| formula | symmetry | functional | result |
|---|---|---|---|
| Ni2Ta11Se8 | Pnnm | DFT-r2SCAN | electrons per atom (filled shells, Ni 3d) 8.6; band centre from the Fermi level (filled shells, Ni 3d) -2.90 eV; electrons per atom (filled shells, Ta 5d) 4.1; band centre from the Fermi level (filled shells, Ta 5d) -2.67 eV; electrons per atom (filled shells, Se 4p) 4.3; band centre from the Fermi level (filled shells, Se 4p) -4.30 eV |
| Y6RuIn2 | Pmm2 | DFT-r2SCAN | electrons per atom (filled shells, In 5p) 2.6; band centre from the Fermi level (filled shells, In 5p) -1.55 eV |
| CaMg3Ga2 | Immm | DFT-r2SCAN | electrons per atom (filled shells, Ga 4s) 1.6; band centre from the Fermi level (filled shells, Ga 4s) -6.21 eV; electrons per atom (filled shells, Ga 4p) 3.6; band centre from the Fermi level (filled shells, Ga 4p) -1.87 eV |
| Ba5Ge2Bi | I4/mcm | DFT-r2SCAN | electrons per atom (filled shells, Ba 5p) 6.0; band centre from the Fermi level (filled shells, Ba 5p) -14.44 eV; electrons per atom (filled shells, Ge 4s) 1.7; band centre from the Fermi level (filled shells, Ge 4s) -7.67 eV; electrons per atom (filled shells, Ge 4p) 4.0; band centre from the Fermi level (filled shells, Ge 4p) -1.47 eV |
| Y2SiB3 | Fmmm | DFT-r2SCAN | electrons per atom (filled shells, Y 4d) 2.1; band centre from the Fermi level (filled shells, Y 4d) -2.75 eV; electrons per atom (filled shells, Si 3p) 2.6; band centre from the Fermi level (filled shells, Si 3p) -3.72 eV; electrons per atom (filled shells, B 2p) 2.5; band centre from the Fermi level (filled shells, B 2p) -3.65 eV |
| C9H8N2O7S | P-1 | r2SCAN+rVV10 | electrons per atom (filled shells, N 2p) 2.7; band centre from the valence band top (filled shells, N 2p) -7.31 eV; electrons per atom (filled shells, S 3p) 1.5; band centre from the valence band top (filled shells, S 3p) -6.71 eV |
| Cs2OSeCl4 | Cmcm | r2SCAN+rVV10 | electrons per atom (filled shells, Cs 5p) 6.0; band centre from the valence band top (filled shells, Cs 5p) -6.06 eV; electrons per atom (filled shells, O 2p) 4.7; band centre from the valence band top (filled shells, O 2p) -2.61 eV; electrons per atom (filled shells, Se 4p) 2.3; band centre from the valence band top (filled shells, Se 4p) -4.53 eV |
| Hf5Zr2Co2Pd | P4/mbm | DFT-r2SCAN | electrons per atom (filled shells, Hf 5d) 3.0; band centre from the Fermi level (filled shells, Hf 5d) -2.03 eV; electrons per atom (filled shells, Zr 4d) 3.0; band centre from the Fermi level (filled shells, Zr 4d) -1.43 eV; electrons per atom (filled shells, Co 3d) 7.9; band centre from the Fermi level (filled shells, Co 3d) -2.16 eV |